Computed values

Task: estimate the r2SCAN+rVV10 result for the reaction HCl(g) → Cl(surface) + 1/2 H2(g) on initially clean W(110) after adsorption of 10.6 Cl atoms per nm² (0.85 nm² cell) (remark: this method missed its lab check).
Answer: mean reaction energy between zero coverage and this coverage -1.69 eV

Q: What does rev-vdW-DF2//r2SCAN+rVV10 give for the reaction O(surface) + 2 HF(g) → 2 F(surface) + H2O(g) on initially clean α-MoO3(010) after 1:2 replacement of oxygen by fluorine (7.0 O nm⁻² replaced) (1.29 nm² cell) (remark: not checked against measurements; a rebuilt layer, which a real surface needn't reach; the slab may be too thin)?
A: The mean reaction energy between zero coverage and this coverage is -0.39 eV and the incremental reaction energy, averaged from 5.4 per nm² up to this coverage is -0.51 eV.

Q: What does rev-vdW-DF2//r2SCAN+rVV10 give for the reaction Cl(g) → Cl(surface) on initially bare Ge(100), with buckled dimers (p(2×2)), after adsorbing 3.1 Cl per nm² (1.28 nm² cell) (remark: r2SCAN+rVV10 missed its lab check on metals)?
A: The mean reaction energy between zero coverage and this coverage is -3.41 eV.

Q: What does HSE06//r2SCAN+rVV10 give for the reaction 1/2 H2(g) → H(surface) on initially bare Si(111), with adatoms and rest atoms (2×2), after adsorbing 7.8 H per nm² (1.53 nm² cell) (remark: r2SCAN+rVV10 missed its lab check on metals; a rebuilt layer, which a real surface needn't reach)?
A: The mean reaction energy between zero coverage and this coverage is -0.98 eV and the incremental reaction energy, averaged from 5.2 per nm² up to this coverage is -0.95 eV.

Q: What does r2SCAN+rVV10 give for the reaction 1/2 N2(g) → N(surface) on initially clean Cu(111) after adsorption of 4.6 N atoms per nm² (0.66 nm² cell) (remark: this method missed its lab check; a rebuilt layer, which a real surface needn't reach)?
A: The mean reaction energy between zero coverage and this coverage is 0.92 eV and the incremental reaction energy, averaged from 1.5 per nm² up to this coverage is 0.77 eV.

Q: What does RPBE//r2SCAN+rVV10 give for the reaction 1/2 H2(g) → H(surface) on initially clean Ir(111) after adsorption of 1.3 H atoms per nm² (0.76 nm² cell) (remark: r2SCAN+rVV10 missed its lab check)?
A: The mean reaction energy between zero coverage and this coverage is -0.36 eV.

Q: What does r2SCAN+rVV10 give for the reaction HCl(g) → Cl(surface) + 1/2 H2(g) on initially bare Pt(111), after adsorbing 7.5 Cl per nm² (0.80 nm² cell) (remark: this method missed its lab check; r2SCAN+rVV10's magnetism here may be an artefact)?
A: The mean reaction energy between zero coverage and this coverage is -0.54 eV.

Task: estimate the RPBE//r2SCAN+rVV10 result for the reaction Br(g) → Br(surface) on initially clean Al(110) after adsorption of 13.3 Br atoms per nm² (0.90 nm² cell) (remark: r2SCAN+rVV10 missed its lab check; a rebuilt layer, which a real surface needn't reach).
Answer: mean reaction energy between zero coverage and this coverage -2.62 eV

Task: estimate the rev-vdW-DF2//r2SCAN+rVV10 result for the reaction O(surface) + 2 HF(g) → 2 F(surface) + H2O(g) on initially bare α-Al2O3(0001), after replacing 10.2 O per nm² by 2 F each (1.37 nm² cell) (remark: not checked against measurements; a rebuilt layer, which a real surface needn't reach).
Answer: mean reaction energy between zero coverage and this coverage -1.91 eV and incremental reaction energy, averaged from 7.3 per nm² up to this coverage -1.32 eV

Q: What does RPBE//r2SCAN+rVV10 give for the reaction 1/2 F2(g) → F(surface) on initially clean GaN(10-10) after adsorption of 2.0 F atoms per nm² (0.99 nm² cell) (remark: not checked against measurements)?
A: The mean reaction energy between zero coverage and this coverage is -2.54 eV.

Task: estimate the RPBE//r2SCAN+rVV10 result for the reaction HCl(g) → Cl(surface) + 1/2 H2(g) on initially clean Mo(100) after adsorption of 1.3 Cl atoms per nm² (0.79 nm² cell) (remark: r2SCAN+rVV10 missed its lab check; a rebuilt layer, which a real surface needn't reach; r2SCAN+rVV10's magnetism here may be an artefact).
Answer: mean reaction energy between zero coverage and this coverage -1.95 eV

Q: What does RPBE//r2SCAN+rVV10 give for the reaction Cl(g) → Cl(surface) on TiN(111), with a full layer of O in the places of the next N, after adsorbing 12.9 Cl per nm² (0.93 nm² cell) (remark: not checked against measurements; a rebuilt layer, which a real surface needn't reach)?
A: The mean reaction energy between zero coverage and this coverage is -2.38 eV.

Task: estimate the RPBE//r2SCAN+rVV10 result for the reaction O(surface) + 2 HBr(g) → 2 Br(surface) + H2O(g) on m-ZrO2(-111), clean before modification, with 5.3 O nm⁻² converted to 2 Br each (1.33 nm² cell) (remark: not checked against measurements; a rebuilt layer, which a real surface needn't reach).
Answer: mean reaction energy between zero coverage and this coverage -0.19 eV and incremental reaction energy, averaged from 3.0 per nm² up to this coverage 0.56 eV

Task: estimate the rev-vdW-DF2//r2SCAN+rVV10 result for the reaction Cl(g) → Cl(surface) on initially clean GaAs(110) after adsorption of 13.3 Cl atoms per nm² (1.35 nm² cell) (remark: r2SCAN+rVV10 missed its lab check on metals; a rebuilt layer, which a real surface needn't reach).
Answer: mean reaction energy between zero coverage and this coverage -2.88 eV

Q: What does rev-vdW-DF2//r2SCAN+rVV10 give for the reaction HBr(g) → HBr(surface, split or whole) on initially bare amorphous HfO2, after adsorbing 2.5 HBr per nm² (1.20 nm² cell) (remark: not checked against measurements; a rebuilt layer, which a real surface needn't reach; one patch of a glass that a learned potential made)?
A: The mean reaction energy between zero coverage and this coverage is -1.85 eV and the incremental reaction energy, averaged from 0.8 per nm² up to this coverage is -1.56 eV.

Q: What does HSE06//r2SCAN+rVV10 give for the reaction S(surface) + 1/2 Cl2(g) → Cl(surface) + 1/2 S2(g) on monolayer MoS2, after replacing 2.9 S per nm² by Cl (1.40 nm² cell) (remark: not checked against measurements)?
A: The mean reaction energy between zero coverage and this coverage is 1.68 eV.

Task: estimate the HSE06//r2SCAN+rVV10 result for the reaction O(surface) + H2S(g) → S(surface) + H2O(g) on initially bare anatase TiO2(101), after replacing 7.8 O per nm² by S (1.16 nm² cell) (remark: not checked against measurements).
Answer: mean reaction energy between zero coverage and this coverage 0.54 eV and incremental reaction energy, averaged from 5.2 per nm² up to this coverage 1.11 eV

Task: estimate the RPBE//r2SCAN+rVV10 result for the reaction H2O(g) → O(surface) + H2(g) on initially bare Ru(0001), after adsorbing 5.3 O per nm² (0.76 nm² cell) (remark: r2SCAN+rVV10 missed its lab check).
Answer: mean reaction energy between zero coverage and this coverage -0.09 eV

Q: What does HSE06//r2SCAN+rVV10 give for the reaction OH(surface) + 1/2 F2(g) → F(surface) + 1/2 O2(g) + 1/2 H2(g) on β-Ga2O3(010) prehydroxylated to 5.8 terminal and 5.8 bridging OH per nm² and then modified by exchanging 0.7 OH per nm² for F (1.37 nm² cell) (remark: not checked against measurements)?
A: The mean reaction energy between zero coverage and this coverage is -0.75 eV.

Q: What does (RPA+rSE)@PBEsol//r2SCAN+rVV10 give for the reaction HF(g) → HF(surface, split or whole) on initially bare Si0.5Ge0.5(100), with buckled dimers (p(2×2)), after adsorbing 3.3 HF per nm² (1.23 nm² cell) (remark: r2SCAN+rVV10 missed its lab check on metals; one random arrangement of the alloy)?
A: The mean reaction energy between zero coverage and this coverage is -2.78 eV.

Task: estimate the HSE06//r2SCAN+rVV10 result for the reaction O(surface) + F2(g) → 2 F(surface) + 1/2 O2(g) on rearranged F-bearing amorphous SiO2 surface in which 2.1 O atoms per nm² have each been replaced by 2 F (1.45 nm² cell) (remark: not checked against measurements; one patch of a glass that a learned potential made).
Answer: mean reaction energy between zero coverage and this coverage -4.23 eV

Q: What does rev-vdW-DF2//r2SCAN+rVV10 give for the reaction O(g) → O(surface) on 4H-SiC(0001), with one H on each top Si atom, after adsorbing 24.4 O per nm² (0.98 nm² cell) (remark: r2SCAN+rVV10 missed its lab check on metals; a rebuilt layer, which a real surface needn't reach; on the hexagonally stacked one of this polytype's two terraces)?
A: The mean reaction energy between zero coverage and this coverage is -6.66 eV.

Q: What does RPBE//r2SCAN+rVV10 give for the reaction N(surface) + 3/2 F2(g) → 3 F(surface) + 1/2 N2(g) on AlN(10-10), with one F on each top Al and one H on each top N, after replacing 4.3 N per nm² by 3 F each (0.93 nm² cell) (remark: not checked against measurements; a rebuilt layer, which a real surface needn't reach)?
A: The mean reaction energy between zero coverage and this coverage is -9.42 eV.

Q: What does RPBE//r2SCAN+rVV10 give for the reaction 1/2 H2(g) → H(surface) on H-adsorbed diamond(100) (θ = 4.0 H/nm², clean starting surface: 2×1, symmetric dimers) (1.01 nm² cell) (remark: r2SCAN+rVV10 missed its lab check on metals; r2SCAN+rVV10's magnetism here may be an artefact)?
A: The mean reaction energy between zero coverage and this coverage is -1.87 eV and the incremental reaction energy, averaged from 2.0 per nm² up to this coverage is -1.87 eV.

Q: What does HSE06//r2SCAN+rVV10 give for the reaction Cl(g) → Cl(surface) on initially bare InP(110), after adsorbing 4.1 Cl per nm² (1.47 nm² cell) (remark: r2SCAN+rVV10 missed its lab check on metals; a rebuilt layer, which a real surface needn't reach)?
A: The mean reaction energy between zero coverage and this coverage is -3.09 eV.

Q: What does HSE06//r2SCAN+rVV10 give for the reaction HF(g) → HF(surface, split or whole) on initially bare bixbyite In2O3(111), after adsorbing 0.6 HF per nm² (1.78 nm² cell) (remark: not checked against measurements)?
A: The mean reaction energy between zero coverage and this coverage is -1.85 eV.

Q: What does HSE06//r2SCAN+rVV10 give for the reaction N(surface) + 3 HF(g) → 3 F(surface) + NH3(g) on β-Si3N4 (0001) facet capped with 6.0 F and 6.0 NH per nm² and further modified by swapping out single N atoms for 3 F each at a density of 1.3 swaps per nm² (1.50 nm² cell) (remark: not checked against measurements; a rebuilt layer, which a real surface needn't reach)?
A: The mean reaction energy between zero coverage and this coverage is -1.92 eV and the incremental reaction energy, averaged from 0.7 per nm² up to this coverage is -1.59 eV.

Q: What does r2SCAN+rVV10 give for the reaction HF(g) → HF(surface, split or whole) on amorphous InGaZnO4 with OH (rearranged, 6.9 HF adsorbed per nm²) (1.16 nm² cell) (remark: not checked against measurements; a rebuilt layer, which a real surface needn't reach; one patch of a glass that a learned potential made)?
A: The mean reaction energy between zero coverage and this coverage is -1.28 eV and the incremental reaction energy, averaged from 5.2 per nm² up to this coverage is -1.10 eV.

Task: estimate the rev-vdW-DF2//r2SCAN+rVV10 result for the reaction H2O(g) → O(surface) + H2(g) on initially bare Rh(100), after adsorbing 13.9 O per nm² (1.15 nm² cell) (remark: r2SCAN+rVV10 missed its lab check; a rebuilt layer, which a real surface needn't reach).
Answer: mean reaction energy between zero coverage and this coverage 0.75 eV

Q: What does r2SCAN+rVV10 give for the reaction 1/2 F2(g) → F(surface) on initially bare RuAl(110), after adsorbing 12.0 F per nm² (1.00 nm² cell) (remark: this method missed its lab check; a rebuilt layer, which a real surface needn't reach; r2SCAN+rVV10's magnetism here may be an artefact)?
A: The mean reaction energy between zero coverage and this coverage is -4.31 eV and the incremental reaction energy, averaged from 8.0 per nm² up to this coverage is -4.43 eV.